DFT results

crystal, case, method, remark, result
2H-WS₂, "C_S defect, 2H polytype, at the measured lattice, charge -2, C3v symmetry, local vibrational mode: the 3rd highest of 3, mostly of atoms other than the defect's C, in a phonon gap", HSE06 hybrid DFT, "its lab check passed, but had no case like this", ω_harm 201 1/cm
initially bare (101̄0) surface of GaN after replacing 1.0 N per nm² with 3 F each, "reaction N(surface) + 3 HF(g) → 3 F(surface) + NH3(g), 0.99 nm^2 surface supercell", rev-vdW-DF2//r2SCAN+rVV10, not checked against measurements, mean ΔE_rxn from zero up to this coverage -3.80 eV